Calculated properties

| Compound | Space group | System | Method | Formation energy [eV] |
|---|---|---|---|---|
| TaWS3Te | P3m1 | neutral Te-on-W antisite, 24-atom cell, from the pure elements | rev-vdW-DF2 | 4.1 |
| Sb$_2$SeTe$_2$ | - | point defect V$_{\mathrm{Sb}}^{0}$ (next to 6 Te) in a sheet, supercell size: 35 atoms, reference: pure elements | PBEsol | 1.9 |